When a neutral silicon vacancy in YNi₂SiP (I4mm) (25 atoms per supercell) is calculated with DFT-r2SCAN, the mean density of states in a window of roughly ±0.4 eV centred on E_F is 0.542 states/eV per atom.